Compound  Method  Remark  Highest phonon wavenumber at q = 0 (without LO–TO splitting) [cm-1]
CrB-type VB  PET-OMAD-S (machine-learned potential)  without LO-TO splitting  781